First-principles data

When silicon contacted by amorphous Ti0.33Si0.67 (sample 1) with As in place of Si at site 1 of plane 2 (4 neighboring Si atoms) is calculated with r2SCAN (unrelaxed), the energy of segregation from the bulk is -0.602 eV and the n-SBH change is -0.313 eV.
We ran OrbMol (a learned potential, on PBE0 structures) on the pathway for CCl(OH) insertion into the H3Si-SiH3 bond and found that its insertion barrier ΔE‡ is 36.49 kJ mol⁻¹, its energy change of the reaction is -217.04 kJ mol⁻¹ and its S–T gap of the attacking species is 171.55 kJ mol⁻¹.